DFT results

According to r2SCAN meta-GGA, Hf6Os7Al16 (Fm-3m) has a N(EF) including spin-orbit coupling of 0.53 per eV per atom and a SOC-corrected cohesive energy of 5.71 eV per atom.
According to r2SCAN meta-GGA, LaPtZn (P-62m, hexagonal) has an abs. cross section per particle volume (small sphere in water, 400–700 nm) of 22 μm²/μm³ and an abs. cross section per particle volume (small sphere in water, 700–1350 nm) of 5.9 μm²/μm³.
According to r²SCAN+rVV10, HgGaSBr (P3m1, trigonal) has a splitting of the top two valence bands of 2.25 eV.
At the r²SCAN+rVV10 shifted to the HSE06 gap level, SiSe₂ (silicon diselenide) (P2₁/c, monoclinic) shows a n(589 nm) at 22° from the a axis of 2.36, a refractive index for 589 nm light polarised parallel to the b-axis of 2.51 and a principal index of refraction at λ = 589 nm with vibration direction 32° from c of 2.52.
According to r²SCAN+rVV10, C18H16FeNO3Re (P-1) has an average atomic basin volume of nitrogen from Bader analysis of 12.8 Å3, an average atomic basin volume of hydrogen from Bader analysis of 6.5 Å3, an average atomic basin volume of rhenium from Bader analysis of 11.5 Å3, an average atomic basin volume of iron from Bader analysis of 10.3 Å3, an average atomic basin volume of carbon from Bader analysis of 11.1 Å3 and an average atomic basin volume of oxygen from Bader analysis of 17.7 Å3.
According to r²SCAN+rVV10, NaTlCl3 (R3) has an electron effective mass in the ab plane of 5.2 mₑ and a conduction-band effective mass along c of 4.6 mₑ.
At the HSE06 hybrid DFT level, EuY2F8 (Cm) shows a calculated minimum direct band gap of 3.94 eV.
According to r2SCAN meta-GGA, Mg₅CuIn₄ (P4/mmm, tetragonal) has a mean atomic volume of 21.2 Å³/atom.
According to r2SCAN meta-GGA, YCo₄Zn₈ (I4/mmm, tetragonal) has a bulk resistivity times mean free path along the axis where the product is largest of 25.2 ×10⁻¹⁶ Ω m² and a transport spin polarization of 49 %.
At the r²SCAN+U level, BaSrMo₂O₆ (I4/mmm, tetragonal) shows a per-atom electron population of the occupied Ba(5p) states of 5.9, an occupied Ba 5p band centre relative to EF of -12.37 eV, a per-atom electron population of the occupied Mo(4d) states of 3.8, an occupied Mo 4d band centre relative to EF of -4.31 eV, a per-atom electron population of the occupied O(2p) states of 5.0 and an occupied O 2p band centre relative to EF of -4.40 eV.
According to r2SCAN meta-GGA, TbVO2(SeO3)2 (P21/m) has a formation energy per atom of -2.02 eV per atom.
According to r2SCAN meta-GGA, Cu₃Ti₄O₁₂ (Im-3, cubic) has an abs. cross section per particle volume (small sphere in water, 400–700 nm) of 8.2 μm²/μm³ and an abs. cross section per particle volume (small sphere in water, 700–1350 nm) of 2.4 μm²/μm³.
At the r2SCAN meta-GGA level, Lu2Ni2In (P4/mbm) shows a 5d-projected local density of states at the Fermi level per eV per lutetium atom of 0.47, a 4f-projected local density of states at the Fermi level per eV per lutetium atom of 0.004, a 3d-projected local density of states at the Fermi level per eV per nickel atom of 0.39, a 5s-projected local density of states at the Fermi level per eV per indium atom of 0.028 and a 5p-projected local density of states at the Fermi level per eV per indium atom of 0.56.
According to r²SCAN+rVV10, C₁₄H₁₂N₂O₄SZn (P-1, triclinic) has a calculated minimum direct band gap of 2.89 eV.
According to r²SCAN+rVV10 shifted to the HSE06 gap, CsYZnCl₆ (P312, trigonal) has a photon energy at which the direct absorption coefficient reaches 1 μm⁻¹ of 5.99 eV, a calculated E_onset − Eg of 0.13 eV, a photon energy at which the direct absorption coefficient reaches 10 μm⁻¹ of 6.31 eV, a direct optical absorption coefficient α at λ = 589 nm of 0.00 per μm and an ideal PCE at 0.5 μm absorber thickness (direct transitions only) of 0.0 %.
According to r2SCAN meta-GGA, La₂MgAu₄Sn (P-3m1, trigonal) has an average atomic basin volume of lanthanum from Bader analysis of 21.9 Å3, an average atomic basin volume of magnesium from Bader analysis of 7.9 Å3, an average atomic basin volume of gold from Bader analysis of 28.1 Å3 and an average atomic basin volume of tin from Bader analysis of 26.0 Å3.